Ta3Cr [P4/mmm, #123]
functional: r2SCAN
volume: 16.4 Å³ per atom

ordered Ta0.5Nb1.5TiC3(100) surface [C2/m, #12], 9.3 Å thick
functional: PBEsol
work function: 3.91 eV